- bare Cu(111) vs. a-HfO2 (6.7 OH/nm²), initial uptake of methoxo(methyl)bis(methylcyclopentadienyl)hafnium after the inhibitor butanethiol (100 Pa; a layer with a one-molecule gap in each cell wherever it stays), 10 Pa precursor partial pressure: transition-state theory on optB88-vdW//r2SCAN+rVV10 (no better than guessing on published processes) (remark: r2SCAN+rVV10 missed its lab check on sticking probabilities; first steps on ideal surfaces, not a film's selectivity; one patch of a glass that a learned potential made; this approach missed its lab check on selectivity; uptake on Cu(111) is rough; uptake on HfO2 may be too low) log10 of the uptake rate on Cu(111) over that on HfO2 (150 °C) -28.4